DFT results

| Compound | Symmetry | System | Theory | Remark | Result |
|---|---|---|---|---|---|
| 4H-SiC | P63mc | Be on Si's site, in its lowest form at each charge | DFT-HSE06 | not checked against measurements | lowest eigenvalue of the elastic dipole tensor in charge state -2, with the Fermi level at the VBM (positive for lattice expansion) -3.4 eV; elastic dipole tensor, middle principal component, q = -2, EF at VBM, positive if the defect expands the lattice -3.4 eV; elastic dipole tensor, max. principal value (q = -2, EF at VBM, > 0 for expansion) 4.6 eV |
| monoclinic ZrO2 | P21/c | C on O's site, charge +1, spin 1/2, on the O site with 3 Zr at a mean 2.09 Å, about C1 symmetry, nucleus: Zr with 6 O at 2.05 to 2.30 Å and 1 C at 2.50 Å, 2.5 Å from the atom with the most spin | DD-PBE0 on HSE06 geometries | this charge is never the stable one | quadrupole interaction constant eQV_zz/h for zirconium-91 -31.5 MHz; net spin within the atom's Voronoi cell 0.095 electrons |
| gas-phase dissociative electron attachment e⁻ + CH2(SiMe3)2 → (CH3)3SiCH2Si(CH2)(CH3)2 + H⁻ | - | parent molecule: bis(trimethylsilyl)methane | CCSD(T)//ωB97X-D3(BJ) | not checked against measurements | thermodynamic energy threshold E_thr at 0 K 3.57 eV |
| an isolated pair of neutral Rb and I atoms | - | lowest electronic state found, positive if the I end is positive | scalar-relativistic r2SCAN | - | μ at 0.7 Å separation -2.28 D; μ at 0.8 Å separation -1.89 D; μ at 0.9 Å separation -1.88 D; μ at 1 Å separation -2.04 D; μ at 1.1 Å separation -2.10 D; μ at 1.2 Å separation 0.17 D |
| amorphous Si2N2O slab bearing NH2 (1.7 nm⁻²), OH (3.4 nm⁻²) and NH (3.4 nm⁻²) | - | Mo(CO)6 adsorbed, simulation cell cross-section 1.18 nm² | r2SCAN+rVV10 | one patch of a glass that a learned potential made; the slab has a lower form | nearest-neighbour distance from the molecule's O to surface Si 3.17 angstrom; net QTAIM (Bader) charge of the adsorbed species -0.03 e |
| monoclinic hafnia | - | complex formed by a Zr atom occupying a Hf lattice site and the H interstitial, total spin moment of 0 μB in the +1 charge state and 1 μB in the 0 charge state | r2SCAN + one-dimensional multiphonon theory with HSE06 coupling | one charge is never the lowest (negative U); from an extrapolated curve; near or past the s-wave limit, so it only shows fast capture; such values missed their lab check badly, and real capture can be far faster | σn (direct multiphonon, 300 K, q = +1) 1.4e-13 cm² |
| the gas-phase dissociation Co(SiH3)(CO)⁺ → Co(CO) + SiH3⁺ | - | - | ωB97M-V//ωB97X-D3(BJ) | not checked against measurements; spin-contaminated | dissociation energy D_0 3.26 eV |
| α-quartz germania | No. 152 | diffusion of the N_O-v_O complex, path: the lowest for long-range travel, charge -1 | DFT-HSE06 | a rival form or path lies close; depends on the cell's size; not checked against measurements | migration volume (positive if pressure raises the barrier) 16.1 Å³; ∂Em/∂ε_biax in the (001) plane, tensile strain positive -67 meV/%; smallest signed change in migration barrier per unit tensile strain over all orientations, uniaxial stress along [100] -44 meV/%; upper limit over orientations of the slope of hopping barrier versus tensile strain, uniaxial loading along [100] -4 meV/% |
| gaseous SiOClBr⁺ | - | doublet, cation of: bromochlorooxosilicon | ωB97X-D3(BJ) | - | Hirshfeld partial charge on silicon 0.67 e; Hirshfeld partial charge on oxygen -0.05 e; Hirshfeld partial charge on chlorine 0.15 e; Hirshfeld partial charge on bromine 0.24 e; unpaired spin population on silicon from Hirshfeld analysis 0.04; unpaired spin population on oxygen from Hirshfeld analysis 0.89 |
| ε-Ti2N | P42/mnm | (001) top surface, current along [100], single crystal with fully diffuse surfaces | r2SCAN + a Boltzmann size-effect model | not checked against measurements; its bulk resistivity comes from a calculation that missed its lab check | ρ(295 K) of a square wire, w = h = 5 nm 79.1 uOhm cm; ρ(295 K) of a square wire, w = h = 10 nm 57.6 uOhm cm; ρ(295 K) of a square wire, w = h = 20 nm 47.0 uOhm cm |
| isolated P⁰–Sc⁰ atom pair | - | state: lowest found, energy reference: free atoms | scalar-relativistic Hartree-Fock | not checked against measurements | interaction energy ΔE_int at 0.45 Å 968.6 eV; interaction energy ΔE_int at 0.5 Å 725.5 eV; interaction energy ΔE_int at 0.6 Å 440.4 eV; interaction energy ΔE_int at 0.7 Å 289.5 eV; interaction energy ΔE_int at 0.8 Å 191.6 eV; interaction energy ΔE_int at 0.9 Å 126.0 eV |
| an isolated pair of neutral He atoms | - | lowest electronic state found, relative to the separate atoms | scalar-relativistic ωB97M-V | the same calculation in r2SCAN missed its lab check on noble gases' repulsion below 80 eV | interaction energy ΔE_int at 1.2 Å 1.759 eV; interaction energy ΔE_int at 1.3 Å 1.160 eV; interaction energy ΔE_int at 1.4 Å 0.760 eV; interaction energy ΔE_int at 1.5 Å 0.495 eV; interaction energy ΔE_int at 1.6 Å 0.319 eV; interaction energy ΔE_int at 1.8 Å 0.130 eV |
| amorphous In-Ga-Zn-O (In:Ga:Zn = 1:3:6) | - | Zn atom (bonded to 4 O at 1.93 to 2.09 Å), defect-free, melt-quenched sample 2 | HSE06 on r2SCAN geometries | such values missed their lab check; a learned potential made the glass | ⁶⁷Zn NQCC (C_Q) 24.3 MHz |
| m-ZrO2 (space group P21/c) with substitutional Al at 6.25% and Sc at 6.25% of cation sites plus charge-compensating vacancies at 3.12% of O sites | - | fully relaxed, single Zr28Al2Sc2O62 SQS | DFT (LDA) | not checked against measurements | mean electronic dielectric constant 5.11 |
| Sc adatom on Al/Sc-terminated C15 Al2Sc(110) | - | non-reconstructed surface, lowest-γ termination | DFT-PBEsol | the same calculation in r2SCAN missed its lab check on pure metals' adatoms; its lowest form is Sc on Al's site plus Al adatom; a lower path may exist; no saddle was resolved above the path's highest minimum; the saddle point is unconfirmed; uses lower magnetic states in which it wasn't relaxed; this ideal face wouldn't be stable in equilibrium | migration energy Em for motion across [-110] 2.09 eV; diffusion activation energy normal to [-110], including the defect formation energy, for the stoichiometric crystal at 300 °C 2.77 eV; migration barrier across [-110] relative to the lowest metastable state on the path 1.71 eV |
| HCl-treated Al2O3(0001) (alpha phase, bare before treatment, 5.1 molecules adsorbed per nm²) | - | 1.37 nm^2 surface supercell | r2SCAN+rVV10 | - | initial mean Bader charge of surface Al later bonded to 1 added Cl 2.55 e; ⟨q_Bader⟩ after modification, surface Al coordinated by 1 added Cl 2.55 e; average initial length of the Al–O back bonds left unbroken by the modification, for surface Al atoms that bond to 1 added Cl 1.687 angstrom; mean d(Al–O) of intact back bonds, post-modification, surface Al with 1 added Cl 1.785 angstrom |